α-dibismuth tritelluride, Sn_Te, occupying the 6c position, with site-to-neighbor distances to 3 Bi and 2 Te averaging 3.36 Å / r2SCAN+rVV10 / N_unpaired (q = 0): 0.0 / N_unpaired (q = -1): 1 / m_loc(Sn), q = -1, PAW-sphere projection: 0.12 μB
zinc-blende GaSb (F-43m), interstitial Ru / r2SCAN+rVV10 (remark: the spin is unsure; a lower state may be missing; the guest may have taken a host atom's site) / N_unpaired (q = +2): 0.0
cubic yttrium sesquioxide, Ir_Y, at the 8a Wyckoff position with 6 O nearest neighbours, average distance 2.28 Å / r2SCAN meta-GGA (remark: the spin is unsure) / N_unpaired (q = -4): 0.0
Zn4SeS3 (P-43m), Nb on Zn's site, an ordered alloy / r2SCAN meta-GGA (remark: the spin is unsure) / N_unpaired (q = +3): 0.0 / N_unpaired (q = +2): 1 / N_unpaired (q = +1): 2 / N_unpaired (q = 0): 3 / m_loc(Nb), q = +2, PAW-sphere projection: 0.74 μB / m_loc(Nb), q = +1, PAW-sphere projection: 1.43 μB
zinc-blende InSb (F-43m), interstitial Ru / r2SCAN+rVV10 (remark: the spin is unsure; a lower state may be missing; the guest may have taken a host atom's site) / N_unpaired (q = +2): 0.0
magnesium aluminium oxide spinel (Fd3̄m), Pd_Mg / r2SCAN meta-GGA (remark: the spin is unsure) / N_unpaired (q = +3): 1 / N_unpaired (q = +2): 2 / N_unpaired (q = +1): 3 / N_unpaired (q = 0): 2 / N_unpaired (q = -1): 1 / N_unpaired (q = -2): 0.0
Mg3CdTe4 (P-43m), Bi on Te's site, an ordered alloy / r2SCAN+rVV10 (remark: the spin is unsure) / N_unpaired (q = +3): 0.0 / N_unpaired (q = +2): 1 / N_unpaired (q = +1): 2 / N_unpaired (q = 0): 1 / N_unpaired (q = -1): 0.0 / m_loc(Bi), q = +2, PAW-sphere projection: 0.46 μB
hafnon (hafnium(IV) silicate), Se_O / r2SCAN meta-GGA / N_unpaired (q = +6): 0.0 / N_unpaired (q = +5): 1 / N_unpaired (q = +4): 0.0 / N_unpaired (q = +1): 1 / N_unpaired (q = 0): 0.0 / N_unpaired (q = -2): 0.0